Simulation summary

## intermetallic Ag6ZnTl (space group #123)
PET-OMAD-S (machine-learned potential) results
formation energy: 0.03 eV/atom

## intermetallic NiAgCu2 (space group #3)
LDA results
formation energy: 0.14 eV/atom

## Ca2RuSnO6 (calcium ruthenium tin oxide) (space group #123)
SevenNet-l3i5 (machine-learned potential) results
formation energy: -1.83 eV/atom

## KLaAl2As2 (potassium lanthanum aluminum arsenide) (space group #6)
PET-OMAD-S (machine-learned potential) results
formation energy: -0.47 eV/atom